HfPd$_{2}$Cu (#59) was studied in r2SCAN, where its magnitude of e²qQ/h at the Pd site equals 49.9 MHz, its highest nuclear quadrupole resonance frequency of palladium equals 14.3 MHz, its copper electric field gradient (V$_{zz}$) equals 5.21 ×10²¹ V/m², its η$_{Q}$(Cu) equals 0.23, its magnitude of e²qQ/h at the Cu site equals 27.7 MHz and its highest nuclear quadrupole resonance frequency of copper equals 14.0 MHz.

Within r²SCAN+U, Ba4MnSn3O12 (Im-3m) is found to have a conduction-band density-of-states effective mass of 2.2 m0, a 300 K effective density of conduction-band states N$_{C}$ of 8.4e+19 cm⁻³, a separation between the lowest conduction band and the next one of the same spin of 0.05 eV, an absolute energy difference between the majority- and minority-spin conduction band edges of 1.11 eV, a m$_{h}$ of 2.5 m0 and a DOS effective mass m*$_{DOS}$ (holes) of 3.5 m0.

Within r²SCAN shifted to the HSE06 gap + spin-orbit coupling, Sr$_{2}$PbF$_{6}$ (#71) is found to have a long-wavelength refractive index of 1.60, an ion-clamped dielectric constant of 2.56, a refractive index n (λ = 589 nm) of 1.62, a double refraction at long wavelengths of 0.001, a Δn(589 nm) of 0.001 and a reciprocal dispersive power of 48.

Within r2SCAN, perovskite SrTaO$_{2}$N (#140) is found to have a bulk modulus B of 196 GPa.